Q: What does r2SCAN give for CsLiGa2S2Br4 (1 0 0) (P1)?
A: The surface formation energy is 0.12 J/m2.

Q: What does r2SCAN give for SrInGaAs2 (21-30) (P6_3mc)?
A: The surface formation energy is 0.72 J/m2.

Q: What does PBEsol give for the (103) surface of Ta4O (I4/mmm)?
A: The surface formation energy is 2.37 J/m2.

Task: estimate the r2SCAN result for FeCoSi2 (01-12) (R3).
Answer: surface formation energy 2.17 J/m2

Task: estimate the r2SCAN+U result for spinel magnesium chromite (1 0 0).
Answer: surface formation energy 1.63 J/m2

Q: What does r2SCAN+U give for 2H-copper indium oxide (10-10)?
A: The surface formation energy is 0.86 J/m2.

Task: estimate the r2SCAN+rVV10 result for the (100) surface of Ag2SiS3 (Cmc21).
Answer: surface formation energy 0.29 J/m2

Task: estimate the r2SCAN result for the (110) surface of MgBeSi2As4 (I-4).
Answer: surface formation energy 0.79 J/m2

Q: What does PBEsol give for BeAlCrSe4 (0 0 1) (Imma)?
A: The surface formation energy is 0.56 J/m2.

Task: estimate the r2SCAN+rVV10 result for the (0001) surface of Ca2LaN2 (P-3m1).
Answer: surface formation energy 0.54 J/m2

Q: What does r2SCAN give for the (001) surface of Cu2AuVSe4 (P-42c)?
A: The surface formation energy is 0.45 J/m2.

Q: What does r2SCAN give for GeSi7C8 (21-30) (P3m1)?
A: The surface formation energy is 2.73 J/m2.

Q: What does r2SCAN+rVV10 give for Ga2O2NCl5 (1 1 1) (P-1)?
A: The surface formation energy is 0.10 J/m2.

Q: What does PBEsol give for Cr3CoBe3B2 (10-10) (P-62m)?
A: The surface formation energy is 3.19 J/m2.

Q: What does r2SCAN give for Sc3AlN (2 1 0) (Pm-3m)?
A: The surface formation energy is 1.94 J/m2.

Q: What does r2SCAN give for the (001) surface of HgGe5Si2SbAs (Imm2)?
A: The surface formation energy is 0.13 J/m2.

Task: estimate the r2SCAN+rVV10 result for PtSiS3 (1 0 1) (C2/m).
Answer: surface formation energy 0.19 J/m2

Task: estimate the r2SCAN result for Nb5TcNi2B6 (2 0 1) (Cm) (treated as non-magnetic).
Answer: surface formation energy 3.41 J/m2

Task: estimate the PBEsol result for L12 PdCu3 (1 0 0) (Pm-3m).
Answer: surface formation energy 1.87 J/m2

Task: estimate the r2SCAN result for AcBeSi (11-24) (P6_3/mmc).
Answer: surface formation energy 1.19 J/m2

Task: estimate the r2SCAN result for Ta3Cu (1 1 1) (Pm-3n).
Answer: surface formation energy 2.33 J/m2

Task: estimate the r2SCAN result for the (02-21) surface of GdAu3O6 (R-3).
Answer: surface formation energy 0.96 J/m2

Q: What does r2SCAN+rVV10 give for Rb3NaCuSiAs3 (0001) (P-6)?
A: The surface formation energy is 0.49 J/m2.

Task: estimate the r2SCAN result for the (130) surface of CaTm5MgS8 (Cmc21).
Answer: surface formation energy 0.69 J/m2

Q: What does r2SCAN give for Zn2BiSb3 (1 1 0) (P2_1/c)?
A: The surface formation energy is 0.33 J/m2.

Task: estimate the r2SCAN result for half-Heusler ScAuSn (1 0 0) (F-43m) (remark: may be polar).
Answer: surface formation energy 1.52 J/m2

Q: What does PBEsol give for Ti2WRe (1 1 1) (Fm-3m)?
A: The surface formation energy is 2.85 J/m2.

Task: estimate the r2SCAN result for Ba2Sn3O8 (2 2 -1) (C2/m).
Answer: surface formation energy 0.87 J/m2

Q: What does r2SCAN+rVV10 give for Sr5Al2Sb6 (1 2 0) (Pbam)?
A: The surface formation energy is 0.73 J/m2.

Q: What does r2SCAN give for HfGeS3 (1 0 2) (Pnma)?
A: The surface formation energy is 0.09 J/m2.

Q: What does r2SCAN+rVV10 give for Te3Se3 (3-1-24) (R-3)?
A: The surface formation energy is 0.23 J/m2.

Task: estimate the r2SCAN+rVV10 result for Na2SnGeBr6 (11-23) (R3).
Answer: surface formation energy 0.21 J/m2